Calculated properties

At the DFT-LDA level, ZnIn2SeS3 (space group Cm) shows a mean electron effective mass of 0.14 electron masses.
According to HISS, Sr6Bi3I2Br (space group C2/m) has a mean electron effective mass of 0.21 electron masses.
At the DFT (r2SCAN) level, K2CsOBr (space group P4/mmm) shows a mean electron effective mass of 0.39 electron masses.
At the optB86b-vdW level, ScAgS2 (space group R-3m) shows a mean electron effective mass of 0.38 electron masses.
According to vdW-DF2, Pb2Sn2S3Te (space group Cm) has a mean electron effective mass of 0.21 electron masses.
At the DFT (PBEsol) level, Be2Zn3S3Se2 (space group R3m) shows a mean electron effective mass of 0.20 electron masses.
At the DFT (PBEsol) level, LaYBi2O4Se2 (space group Amm2) shows a mean electron effective mass of 0.23 electron masses.
According to DFT (PBEsol), ordered MgSe0.5Te0.5 (space group P4/mmm) has a mean electron effective mass of 0.24 electron masses.